Calculated properties

compound & case & method & remark & ¹¹⁵In NMR quadrupolar coupling parameter C_Q [MHz] & asymmetry parameter η of the electric field gradient tensor \\
\hline
low-density a-InGaZnO₄ model with ρ = 5.24 g·cm⁻³ & In atom (with a share of the trapped electrons; neighbours O at 2.13, 2.19, 2.21 and 2.29 Å; nearest metal In at 2.81 Å; 1.84 Å from the defect) at an O vacancy (charge 0; the missing O was bonded to 2 In and 1 Ga; nearest metals In at 1.7 Å, In at 1.8 Å, Ga at 2.2 Å, Ga at 2.9 Å and In at 3.4 Å) & HSE06 on r2SCAN geometries & such values missed their lab check, which had only other elements; a learned potential made the glass; the sign means little, as η is near 1 & -315 & 1 \\